tantalum oxide (Ta2O5) [Cmmm], +3.6% (100) biaxial strain, out-of-plane dimension fixed by r2SCAN+rVV10 → E_strained − E_unstrained 62.30 meV atom⁻¹, avg. in-plane stress (+ = tension) 18.50 GPa
Cu2TeBr6 [R-3], +2.4% [1-100] uniaxial strain, lateral dimensions fixed by rVV10 → E_strained − E_unstrained 1.903 meV atom⁻¹, uniaxial stress (tension positive) 0.845 GPa
ordered Sn0.4Ge0.6S0.4Se0.6 [R3m], uniaxial strain ε = -2.25% along [0001] by DFT (LDA) (remark: doubtful: it relaxed to a cell whose proportions differ from the given one's by over 8%) → E_strained − E_unstrained 1.615 meV atom⁻¹, uniaxial stress (tension positive) -1.050 GPa
sodium yttrium oxide (NaYO2) [P63/mmc], +2% [11-20] uniaxial strain, lateral dimensions fixed by DFT-PBEsol → E_strained − E_unstrained 3.755 meV atom⁻¹, uniaxial stress (tension positive) 4.259 GPa
magnesium aluminum selenide (MgAl2Se4) [I-42m], -1.5% biaxial strain parallel to (001) by TM → E_strained − E_unstrained 3.058 meV atom⁻¹, avg. in-plane stress (+ = tension) -1.348 GPa
FeCo2Ga [Fm-3m], -1.5% uniaxial strain along [111] by CHGNet 0.3.0 (machine-learned potential) → E_strained − E_unstrained 1.633 meV atom⁻¹, uniaxial stress (tension positive) -3.043 GPa
magnesium oxide (MgO) [P3m1], under +2.4% shear between [1-100] and [11-20] by DFT-PBEsol → E_strained − E_unstrained 0.929 meV atom⁻¹, shear stress component 1.039 GPa
lanthanum hafnium niobium oxide (LaHfNbO6) [P-31c], -1% biaxial strain parallel to (0001) by r2SCAN+D3(BJ)-ATM → E_strained − E_unstrained 2.707 meV atom⁻¹, avg. in-plane stress (+ = tension) -3.060 GPa
SiO2 [P21/c], -1.5% biaxial strain parallel to (100) by DFT-r2SCAN → E_strained − E_unstrained 0.156 meV atom⁻¹
ordered Ga0.5Al0.5P [P-4m2], under +2.25% shear between [100] and [001] by GFN1-xTB (tight binding) → E_strained − E_unstrained 1.645 meV atom⁻¹, shear stress component 1.088 GPa
lead cadmium sulfide (Pb2CdS3) [Immm], +3% biaxial strain parallel to (001) by DFT-PBEsol → E_strained − E_unstrained 14.44 meV atom⁻¹, avg. in-plane stress (+ = tension) 3.152 GPa
In2Al5As6Sb [R3m], -1.5% biaxial strain in the (0001) plane by r2SCAN+D3(BJ) → E_strained − E_unstrained 5.244 meV atom⁻¹, avg. in-plane stress (+ = tension) -2.245 GPa